Computed values

We ran HSE06 on Hg2MgPb2Te5 (No. 44) and found that its formation energy is -0.40 eV/atom. When Pt2Ti2MoWS12 (C2) is calculated with rev-vdW-DF2, the net spin moment is 0.09 Bohr magnetons per atom.